DFT results

monoclinic PtIrGeSi in Pm, -1.5% biaxial strain in the (010) plane by r2SCAN => longest distance from Pt to its first shell of neighbours 3.018 Å, strain normal to the (010) plane 1.446 %
perovskite KNiF3 in Pm-3m, -1.5% biaxial strain in the (001) plane by r2SCAN => density 4.122 g/cm³, mean distance to the nearest neighbour 2.139 Å, shortest distance from K to its first shell of neighbours 2.782 Å, longest distance from K to its first shell of neighbours 2.815 Å, strain normal to the (001) plane 0.877 % [measured: unstrained KNiF3 (perovskite, Pm-3m): density 3.99 g/cm³]
tetragonal SrCrFeP2 in I-4m2 by MS-PBEl => volume 17.7 Å³/atom
Ir5Pt3Ni2 in Cm, Cm order with 48% unlike pairs by PBEsol => density of states within about 0.2 eV of the Fermi level 1.299 states/eV per atom, energy relative to the Cm order with 52% unlike pairs -16.86 meV/atom
La4NiO8 in Cmmm, -1% uniaxial strain along [001] by r2SCAN => lattice constant a 5.320 Å, lattice constant b 12.75 Å, lattice constant c 5.254 Å, density 6.919 g/cm³, mean distance to the nearest neighbour 2.095 Å, shortest distance from Ni to its first shell of neighbours 1.827 Å
orthorhombic ScIn2GaN4 in Cmmm by HSE06 => electron effective mass 0.17 m_e
cubic CoFe7 in Fm-3m by HISS => computed band gap 0.00 eV
orthorhombic TiVO4 in Cmmm by HSE06 => magnetic moment 0.17 μB/atom
tetragonal NbSnAs in P4/nmm, on the lattice of NbGeAs by LDA => density of states within about 0.2 eV of the Fermi level 0.303 states/eV per atom
monoclinic Y2TiMoCSi2 in Cm by r2SCAN => volume 17.9 Å³/atom
C14H8Fe2N6O4S4 in P-1, at 2 GPa by SCAN => largest spin moment on one atom 2.674 μB
hexagonal ScCo2C in P6222, +2.4% uniaxial strain along [1-100] by PBEsol => density of states within about 0.4 eV of the Fermi level 0.866 states/eV per atom, energy relative to the unstrained cell 4.243 meV/atom, uniaxial stress, positive in tension 4.914 GPa
Ga2SeS, 2D form by r2SCAN (remark: doubtful) => electron affinity 3.49 eV
Cs3RuO4 in I4/mmm by TM => magnetic moment 0.12 μB/atom
orthorhombic Zr2PdSi2 in Immm, at 6 GPa by CHGNet 0.3.0 (machine-learned potential) => volume 16.5 Å³/atom
monoclinic Li4Pb2S5O in Cm by HSE06 => electron effective mass 0.34 m_e